tetragonal Cs3BrI2 (P4/mmm) was studied in PBEsol, where its static εr equals 8.1.
tetragonal Pt5Ge2Si3 (P4/mmm) was studied in PBEsol, where its V/N equals 15.0 Å3/atom.
Within PBEsol, CdZn3S3Se (P3m1) (+4.5% biaxial strain in the (0001) plane) is found to have a V/N of 22.6 Å3/atom.
TiAgAl2 (Fm-3m) was studied in EAM (force field) (remark: without LO-TO splitting), where its highest-frequency Γ mode without LO–TO splitting equals 225 cm⁻¹.
rhombohedral FePO3 (R3m) was studied in PBE+U, where its maximum site-projected spin moment equals 4.082 Bohr magnetons.
rhombohedral SnCdSeTe (R3m) (in the SnGeSeTe lattice) was studied in LDA, where its density of states within about 0.2 eV of the Fermi energy equals 0.234 states/eV per atom and its ⟨vF⟩ equals 6.181 10⁵ m/s.
Within MACE-MPA-0 (machine-learned potential), trigonal strontium niobium titanium oxide Sr3Nb2TiO9 (P-3m1) (+0.75% strain applied along the [0001] axis) is found to have a V/N of 13.2 Å3/atom.
Within PBEsol, tetragonal aluminum gallium selenide Al3GaSe4 (I422) (at a pressure of 3 GPa) is found to have a density of states within about 0.2 eV of the Fermi energy of 0.065 states/eV per atom.